DFT results

HF/TFA (230 °C, 20000 Pa) by B3LYP-D3(BJ) saddle energies with OrbMol vibrations in Eyring rates (remark: the pressure is the additive's, beside 1,000 Pa of HF) → proportion of the nitride etch rate attributable to the co-reactant 0.99, log10 etch rate (nitride, nm/min) -0.82, log10 of the selectivity ratio in favor of nitride 5.30
HF with O=C(O)CC(F)(F)F at 230 °C and 15000 Pa by B3LYP-D3(BJ) saddle energies with OrbMol vibrations in Eyring rates (remark: the pressure is the additive's, beside 1,000 Pa of HF) → proportion of the nitride etch rate attributable to the co-reactant 0.96, log10 of the selectivity ratio in favor of nitride 4.49